Simulation summary

- BaCa<sub>2</sub>CuSr [P4/mmm, tetragonal]: r2SCAN local magnetic moment on Ba 0.13 Bohr magnetons
- AcCrH<sub>6</sub>Li [P-6m2, hexagonal]: r2SCAN local magnetic moment on Cr 1.98 Bohr magnetons
- Fe<sub>4</sub>GaV [Cmmm, orthorhombic]: r2SCAN local magnetic moment on V -1.50 Bohr magnetons, local magnetic moment on Ga -0.05 Bohr magnetons
- Mn20Si12C [P2/m]: r2SCAN local magnetic moment on C -0.33 Bohr magnetons
- KRhS<sub>4</sub>U<sub>2</sub> [Cmcm, orthorhombic]: r2SCAN local magnetic moment on Rh -0.18 Bohr magnetons, local magnetic moment on U 2.15 Bohr magnetons
- Fe<sub>2</sub>GeRh<sub>5</sub> [Pbam, orthorhombic]: r2SCAN local magnetic moment on Fe 3.44 Bohr magnetons, local magnetic moment on Ge -0.04 Bohr magnetons
- GaSr<sub>8</sub>Zn<sub>2</sub> [C2/m, monoclinic]: r2SCAN local magnetic moment on Zn 0.20 Bohr magnetons, local magnetic moment on Ga 0.26 Bohr magnetons
- C12H12Cl4N2O2Pu [P-1]: r2SCAN+rVV10 local magnetic moment on Pu 1.62 Bohr magnetons, local magnetic moment on O -0.10 Bohr magnetons
- Cl<sub>6</sub>NaRuTl<sub>2</sub> [Fm-3m, cubic]: r2SCAN+rVV10 local magnetic moment on Ru 0.72 Bohr magnetons
- AuNi<sub>2</sub>Pd<sub>6</sub> [C2/m, monoclinic]: r2SCAN local magnetic moment on Ni 1.19 Bohr magnetons, local magnetic moment on Au 0.04 Bohr magnetons
- Br<sub>6</sub>Cu<sub>2</sub>Pu [P2<sub>1</sub>/c, monoclinic]: r2SCAN+U+rVV10 local magnetic moment on Cu -0.05 Bohr magnetons, local magnetic moment on Pu 4.14 Bohr magnetons
- CoPdY<sub>2</sub> [P4/mmm, tetragonal]: r2SCAN local magnetic moment on Y -0.13 Bohr magnetons, local magnetic moment on Co 1.53 Bohr magnetons, local magnetic moment on Pd 0.04 Bohr magnetons
- Co<sub>3</sub>CrTa<sub>2</sub> [R-3m, rhombohedral]: r2SCAN local magnetic moment on Ta -0.12 Bohr magnetons, local magnetic moment on Cr 1.61 Bohr magnetons, local magnetic moment on Co 1.44 Bohr magnetons
- NpO<sub>6</sub>ScZr [P4<sub>2</sub>nm, tetragonal]: r2SCAN local magnetic moment on Np 1.83 Bohr magnetons
- Ag<sub>2</sub>Br<sub>6</sub>CsPu [P-1, triclinic]: r2SCAN+U local magnetic moment on Pu 4.82 Bohr magnetons
- C14H16FeN2O6 [P21/c]: r2SCAN+rVV10 local magnetic moment on Fe 3.54 Bohr magnetons
- K<sub>2</sub>PuTe<sub>6</sub>U<sub>2</sub> [C2/m, monoclinic]: r2SCAN+rVV10 local magnetic moment on U 2.46 Bohr magnetons, local magnetic moment on Pu 4.97 Bohr magnetons
- At<sub>6</sub>Fr<sub>2</sub>NaYb [Fm-3m, cubic]: r2SCAN+rVV10 local magnetic moment on Yb 0.56 Bohr magnetons, local magnetic moment on At 0.03 Bohr magnetons
- Co<sub>3</sub>Ni<sub>4</sub>Pd [C2/m, monoclinic]: r2SCAN local magnetic moment on Pd 0.28 Bohr magnetons
- FeKS<sub>3</sub>Zr [Cmcm, orthorhombic]: r2SCAN local magnetic moment on Fe 2.88 Bohr magnetons, local magnetic moment on Zr -0.18 Bohr magnetons
- V<sub>3</sub>WZr<sub>2</sub> [R-3m, rhombohedral]: r2SCAN local magnetic moment on W -0.03 Bohr magnetons
- Ti<sub>2</sub>Zn<sub>3</sub>Zr<sub>3</sub> [Immm, orthorhombic]: r2SCAN local magnetic moment on Ti 0.57 Bohr magnetons
- C<sub>22</sub>H<sub>19</sub>CuN<sub>3</sub>O<sub>5</sub>S [P1, triclinic]: r2SCAN+rVV10 local magnetic moment on Cu 0.64 Bohr magnetons
- AmI<sub>2</sub> (americium(II) iodide) [P2<sub>1</sub>/c, monoclinic]: r2SCAN+rVV10 local magnetic moment on Am 6.73 Bohr magnetons
- K2Ac2US6 [C2/m]: r2SCAN+rVV10 local magnetic moment on U 1.90 Bohr magnetons
- Mg<sub>30</sub>MnO<sub>32</sub>Ti [P4/mmm, tetragonal]: r2SCAN+U local magnetic moment on Mn 4.20 Bohr magnetons, local magnetic moment on Ti -1.34 Bohr magnetons
- Ni<sub>3</sub>Pt [P4/mmm, tetragonal]: r2SCAN local magnetic moment on Pt 0.29 Bohr magnetons
- CsF<sub>8</sub>H<sub>2</sub>W [P-1, triclinic]: r2SCAN+U local magnetic moment on W 0.42 Bohr magnetons
- Cl<sub>6</sub>MnSc [C2, monoclinic]: r2SCAN+U+rVV10 local magnetic moment on Mn 3.77 Bohr magnetons
- CuGd<sub>2</sub>Mg<sub>3</sub>Rh<sub>2</sub>Y [Amm2, orthorhombic]: r2SCAN local magnetic moment on Gd 7.14 Bohr magnetons, local magnetic moment on Y 0.04 Bohr magnetons, local magnetic moment on Rh -0.07 Bohr magnetons
- Eu<sub>2</sub>O<sub>2</sub>(SO<sub>4</sub>) (europium oxysulfate) [C2/c, monoclinic]: r2SCAN local magnetic moment on Eu 5.98 Bohr magnetons
- YFe8Al4 [I4/mmm]: r2SCAN local magnetic moment on Y -0.26 Bohr magnetons, local magnetic moment on Al -0.13 Bohr magnetons